Simulation summary

[LDA] Al2AgTi(110) (P4mm), thickness t = 6.3 Å: density of states within about 0.2 eV of the Fermi energy = 0.764 states/eV per atom
[PBEsol] SnSrGeO5 (C2/c), point defect Bi_Ge, 1 out of 4 (remark: doubtful): computed maximum gap around the Fermi energy = 0.867 eV
[PBEsol+DMFT] Al4NiCo3 (P4/mmm), neutral point defect V_Al (next to 8 Co), simulation box of 32 atoms: largest paramagnetic-state d-shell local moment at long times = 0.198 μB, largest instantaneous d-electron local moment = 1.339 μB
[r2SCAN] CrPd3Cu3 (P63/m), (0001) surface, 8.8 Å film (remark: not the ground state): WF = 4.8 eV